r²SCAN predicts that rhombohedral Nb$_3$Cr$_8$Al [R3m] has a permittivity at 633 nm (ε1) of 6.2 and a permittivity at 633 nm (ε2) of 45.
r²SCAN predicts that orthorhombic Y$_3$Mg$_2$Au$_4$ [Amm2] has a permittivity at 633 nm (ε1) of -4.4 and a permittivity at 633 nm (ε2) of 17.